DFT results

ZrSiO4 [I41/amd], Mg on Si's site
functional: r2SCAN meta-GGA
remark: this charge state isn't settled
local magnetic moment on the Mg atom in charge state +1, within its PAW sphere: 0.00 μ_B